## VAu [Cmmm]
r2SCAN results
density of states N(E) averaged over approximately EF ± 0.2 eV: 1.054 states/eV per atom
average vF: 2.673 10⁵ m/s
Drude plasma energy ħω_p averaged over directions: 4.390 eV
orientationally averaged ρλ figure of merit: 9.053 10⁻¹⁶ Ω m²

## Zn4Si [Im-3m]
PBEsol results
density of states N(E) averaged over approximately EF ± 0.2 eV: 0.314 states/eV per atom
isotropic shear modulus μ (Hill approximation): 23.45 GPa
Young's modulus (Voigt–Reuss–Hill average): 63.00 GPa
stiffness matrix element C11: 77.90 GPa
stiffness matrix element C12: 61.67 GPa
stiffness matrix element C44: 46.00 GPa

## Li2ScBO4 [I-4]
SevenNet-0 (machine-learned potential) results
incompressibility: 92 GPa

## BeMgGe2As4 [I-42m]
PBEsol results
lowest optical phonon frequency at Γ (imaginary shown as negative): 74.61 cm^-1